{"compound": "ReIr5", "space_group": "Cmmm, no. 65", "system": "+3% biaxial strain in (001), no Poisson relaxation", "method": "DFT-PBEsol", "density of states within about 0.2 eV of the Fermi level [states/eV per atom]": 0.831, "energy relative to the unstrained cell [meV/atom]": 64.56, "mean in-plane stress, positive in tension [GPa]": 22.63}
{"compound": "marcasite-type IrN2", "method": "DFT-PBEsol", "density of states within about 0.2 eV of the Fermi level [states/eV per atom]": 0.353}
{"compound": "TaCrC", "space_group": "P3m1, no. 156", "method": "DFT-r2SCAN", "remark": "doubtful: the cells may be in different spin or electronic states, so their differences needn't come from the stated change", "mean distance to the nearest neighbour [Å]": 2.044}
{"compound": "ordered Sn0.5Ge0.25Si0.25", "space_group": "Pmm2, no. 25", "method": "DFT (LDA)", "lowest optical phonon at the zone centre (negative if imaginary) [cm⁻¹]": 58.47}
{"compound": "Ba2Ag6SnPb", "space_group": "Amm2, no. 38", "method": "DFT-r2SCAN", "density of states within about 0.4 eV of the Fermi level [states/eV per atom]": 0.417, "highest zone-centre vibration of the computed cell [cm⁻¹]": 165.8}
{"compound": "BaZn2AlGe", "space_group": "Imm2, no. 44", "method": "DFT-PBEsol", "energy of formation [eV per atom]": -0.36}
{"compound": "Sc2Co4BCSi2", "space_group": "Amm2, no. 38", "method": "DFT-r2SCAN", "density of states within about 0.4 eV of the Fermi level [states/eV per atom]": 0.421, "highest zone-centre vibration of the computed cell [cm⁻¹]": 550.1, "energy of mixing from ScCo2BSi and ScCo2CSi in the I4mm structure [meV/atom]": -6.024}
{"compound": "ordered BeS0.2Te0.8", "space_group": "Imm2, no. 44", "method": "MACE-MPA-0 (machine-learned potential)", "volume [Å³ per atom]": 21.3}
{"compound": "hexagonal diamond Sn", "system": "-0.5% (0001) biaxial strain", "method": "vdW-DF2", "density of states within about 0.2 eV of the Fermi level [states/eV per atom]": 0.114, "energy relative to the unstrained cell [meV/atom]": 0.429, "mean in-plane stress, positive in tension [GPa]": -0.348}
{"compound": "SnCSi", "space_group": "Imm2, no. 44", "system": "+2.4% biaxial strain in (001), no Poisson relaxation", "method": "DFT-PBEsol", "density of states within about 0.2 eV of the Fermi level [states/eV per atom]": 0.211, "energy relative to the unstrained cell [meV/atom]": 14.51, "mean in-plane stress, positive in tension [GPa]": 5.418}
{"compound": "TaNb3C4", "space_group": "Pm-3m", "method": "DFT-HSE06", "density of states within about 0.2 eV of the Fermi level [states/eV per atom]": 0.270}
{"compound": "KInO2", "space_group": "R-3m, no. 166", "system": "cell parameters taken from KLuO2", "method": "DFT-r2SCAN", "remark": "without LO-TO splitting", "top optical phonon [cm⁻¹]": 462}